Computed values

zinc manganese oxide Zn₃MnO₄ in #221; DFT-PBEsol (remark: doubtful); near-Fermi-level density of states (DOS, window half-width ≈ 0.4 eV) 0.090 states/eV per atom
klockmannite copper(II) selenide in #194, biaxial ε_∥ = +0.75%, (0001) plane; DFT (r2SCAN); near-Fermi-level density of states (DOS, window half-width ≈ 0.4 eV) 0.342 states/eV per atom; strain energy 1.192 meV atom⁻¹; average of the two in-plane principal stresses (tension taken as positive) 1.431 GPa
niobium tungsten selenide NbWSe₄ in #164, biaxial ε_∥ = -1.6%, (0001) plane; r²SCAN+D3(BJ); near-Fermi-level density of states (DOS, window half-width ≈ 0.4 eV) 0.380 states/eV per atom; strain energy 7.842 meV atom⁻¹; average of the two in-plane principal stresses (tension taken as positive) -3.718 GPa
magnesium vanadium nitride Mg₄VN₄ in #215, spins antiparallel between neighbouring (110) planes; DFT-PBEsol (remark: doubtful); near-Fermi-level density of states (DOS, window half-width ≈ 0.4 eV) 0.349 states/eV per atom
molybdenum ruthenium iridium oxide MoRu₂IrO₈ in #44, P = 10 GPa; DFT-PBEsol; near-Fermi-level density of states (DOS, window half-width ≈ 0.4 eV) 0.424 states/eV per atom
A-site-ordered perovskite Ru₄Cu₃SrO₁₂; LDA+U; near-Fermi-level density of states (DOS, window half-width ≈ 0.4 eV) 0.785 states/eV per atom; spin polarization near the Fermi level 15.76 %; maximum local spin moment 0.322 μB
GaAgSeTe in #156; PBEsol+D3; near-Fermi-level density of states (DOS, window half-width ≈ 0.4 eV) 0.523 states/eV per atom
hafnium zirconium molybdenum nitride Hf₂Zr₃MoN₆ in #8, (100) biaxial strain, ε_∥ = -2.25%, ε_⊥ = 0; DFT-PBE; near-Fermi-level density of states (DOS, window half-width ≈ 0.4 eV) 0.349 states/eV per atom; strain energy 24.39 meV atom⁻¹; average of the two in-plane principal stresses (tension taken as positive) -15.53 GPa
magnesium zinc arsenide Mg₁₀ZnAs in #38; r²SCAN+rVV10; near-Fermi-level density of states (DOS, window half-width ≈ 0.4 eV) 0.353 states/eV per atom
WHfSi2O8 in Pm; DFT-PBE (remark: doubtful); near-Fermi-level density of states (DOS, window half-width ≈ 0.4 eV) 0.250 states/eV per atom
tin germanide Sn₅Ge₁₁ in #25; DFT-PBEsol; near-Fermi-level density of states (DOS, window half-width ≈ 0.4 eV) 0.073 states/eV per atom
Nb4VSi in P4/mcc; DFT-PBE; near-Fermi-level density of states (DOS, window half-width ≈ 0.4 eV) 1.148 states/eV per atom
tungsten molybdenum telluride WMoTe₄ in #6, biaxial ε_∥ = -1%, (001) plane; rev-vdW-DF2; near-Fermi-level density of states (DOS, window half-width ≈ 0.4 eV) 0.301 states/eV per atom
nickel antimonide NiSb₃ in #204, (110) biaxial strain, ε_∥ = -1.5%, ε_⊥ = 0; DFT-PBE; near-Fermi-level density of states (DOS, window half-width ≈ 0.4 eV) 0.516 states/eV per atom; strain energy 6.107 meV atom⁻¹; average of the two in-plane principal stresses (tension taken as positive) -2.706 GPa
NbSi₇C₈ in #156, (0001) biaxial strain, ε_∥ = +3%, ε_⊥ = 0; DFT-PBEsol (remark: doubtful: the average over energy may be far from the value at the Fermi level itself, and can even change the other way); near-Fermi-level density of states (DOS, window half-width ≈ 0.4 eV) 0.127 states/eV per atom
Pb₂SnSb₂Te₆ in #160; DFT (r2SCAN); near-Fermi-level density of states (DOS, window half-width ≈ 0.4 eV) 0.214 states/eV per atom
Sn₃Si₄Ge₇ in #160, ordered, space group R3m, 29% unlike pairs; DFT-PBEsol; near-Fermi-level density of states (DOS, window half-width ≈ 0.4 eV) 0.092 states/eV per atom
vanadium tungsten niobium sulfide VW₂NbS₈ in #25, +2% [100] uniaxial strain, lateral dimensions fixed; DFT-PBE; near-Fermi-level density of states (DOS, window half-width ≈ 0.4 eV) 0.285 states/eV per atom; spin polarization near the Fermi level -18.17 %
Mn₂TeSe in #156, ferromagnetic order; optB88-vdW (remark: doubtful); near-Fermi-level density of states (DOS, window half-width ≈ 0.4 eV) 0.353 states/eV per atom; spin polarization near the Fermi level -34.46 %
MgMn₆Ga₆ intermetallic in #191; DFT (LDA); near-Fermi-level density of states (DOS, window half-width ≈ 0.4 eV) 1.107 states/eV per atom; spin polarization near the Fermi level 34.58 %; maximum local spin moment 1.099 μB
magnesium rhodium phosphide MgRh₆P₄ in #187; revPBE; near-Fermi-level density of states (DOS, window half-width ≈ 0.4 eV) 0.441 states/eV per atom
SnMo₃S₄Se₄ in #25, (010) biaxial strain, ε_∥ = -2.25%, ε_⊥ = 0; DFT (LDA); near-Fermi-level density of states (DOS, window half-width ≈ 0.4 eV) 0.247 states/eV per atom
iron (Fe) in #139; DFT-PBE; near-Fermi-level density of states (DOS, window half-width ≈ 0.4 eV) 1.281 states/eV per atom; Hill-averaged shear modulus G_H 119.0 GPa; Hill-averaged Young's modulus 295.8 GPa; maximum local spin moment 1.588 μB; ν_H 0.243; polycrystalline P-wave velocity 6.378 km s⁻¹; vs measured: Fe (Im-3m): shear modulus = 80 GPa (99.9+% purity), Poisson's ratio = 0.291 (isotropic-solid value), longitudinal speed of sound = 5950 m/s (293 K); Fe (bcc, Im-3m): Young's modulus = 200 GPa (average); Fe (γ, Fm-3m): ordered moment = 0.7 μB (for Fe, neutron diffraction)
W3Mo5N8 in P-6m2, -2.25% biaxial strain in the (0001) plane, other dimensions held; DFT-PBEsol; near-Fermi-level density of states (DOS, window half-width ≈ 0.4 eV) 0.368 states/eV per atom; strain energy 30.67 meV atom⁻¹; average of the two in-plane principal stresses (tension taken as positive) -22.82 GPa